Simulation summary

We ran DFT-r2SCAN on L21 Ru2TiGa and found that its ruthenium 4d density of states at the Fermi energy per eV per ruthenium atom is 1.03, its titanium 3d density of states at the Fermi energy per eV per titanium atom is 0.47, its gallium 4s density of states at the Fermi energy per eV per gallium atom is 0.065 and its gallium 4p density of states at the Fermi energy per eV per gallium atom is 0.40.
We ran DFT-r2SCAN on Ca5Ag4 (C2/m) and found that its C46 is 1.7 GPa.
We ran DFT-r2SCAN on Co2MoGa (P4/mmm) and found that its magnitude of e²qQ/h at the Mo site is 2.09 MHz, its highest zero-field quadrupole resonance frequency of the Mo nuclei is 0.627 MHz, its Vzz(Ga) is -1.93 ×10²¹ V/m², its asymmetry parameter of the electric field gradient at Ga is 0.00, its magnitude of e²qQ/h at the Ga site is 7.99 MHz and its highest zero-field quadrupole resonance frequency of the Ga nuclei is 4.00 MHz.
When Ac3NpO6Cl3 (P63/m, hexagonal) is calculated with DFT-r2SCAN, the E_form is -3.41 eV atom⁻¹.
We ran DFT-r2SCAN on NiPtGe2 (P21/m) and found that its imaginary part of the interband dielectric function at 0.5 eV is 49, its imaginary part of the interband dielectric function at 0.75 eV is 29, its imaginary part of the interband dielectric function at 1 eV is 19, its imaginary part of the interband dielectric function at 1.25 eV is 21, its imaginary part of the interband dielectric function at 1.5 eV is 22 and its imaginary part of the interband dielectric function at 2 eV is 20.
We ran r²SCAN+rVV10 shifted to the HSE06 gap on KLi2AsBr6 (R-3, rhombohedral) and found that its static index of refraction (electronic only) is 2.01, its clamped-ion dielectric permittivity ε(∞) is 4.06, its RI at 589 nm is 2.12, its static electronic birefringence is 0.050, its optical birefringence at 589 nm is 0.066 and its Abbe value is 13.
We ran DFT-r2SCAN on Cu4Zn (C2/m, monoclinic) and found that its σ_abs/V for a small spherical nanoparticle in water at λ = 400–700 nm is 30 μm²/μm³ and its σ_abs/V for a small spherical nanoparticle in water at λ = 700–1350 nm is 0.61 μm²/μm³.
When Sc4SnCBi (Cmcm, orthorhombic) is calculated with DFT-r2SCAN, the Vzz(Sn) is -4.89 ×10²¹ V/m², the asymmetry parameter of the electric field gradient at Sn is 0.02, the Vzz(C) is 0.36 ×10²¹ V/m², the asymmetry parameter of the electric field gradient at C is 0.06, the Vzz(Bi) is -11.3 ×10²¹ V/m² and the asymmetry parameter of the electric field gradient at Bi is 0.11.
When Hg3InAsSCl4 (P63mc, hexagonal) is calculated with r²SCAN+rVV10, the centre of gravity of the occupied As 4s states with respect to the top of the valence band is -9.51 eV, the per-atom electron population of the occupied As(4p) states is 3.7, the centre of gravity of the occupied As 4p states with respect to the top of the valence band is -1.47 eV, the per-atom electron population of the occupied S(3p) states is 4.9, the centre of gravity of the occupied S 3p states with respect to the top of the valence band is -2.40 eV and the per-atom electron population of the occupied Cl(3p) states is 5.5.
When CsAg5Cl8 (P-1, triclinic) is calculated with DFT-HSE06, the computed minimum vertical gap between the valence and conduction bands is 0.50 eV.
We ran DFT-r2SCAN on Sc6Ge2SbTe3 (C2/m, monoclinic) and found that its magnitude of e²qQ/h at the Sb site is 15.3 MHz and its highest zero-field quadrupole resonance frequency of the Sb nuclei is 4.51 MHz.
When BaSrAgIn (Amm2) is calculated with DFT-r2SCAN, the magnitude of e²qQ/h at the Sr site is 38.4 MHz, the highest zero-field quadrupole resonance frequency of the Sr nuclei is 6.37 MHz, the Vzz(Ag) is 12.6 ×10²¹ V/m², the asymmetry parameter of the electric field gradient at Ag is 0.87, the Vzz(In) is 8.77 ×10²¹ V/m² and the asymmetry parameter of the electric field gradient at In is 0.69.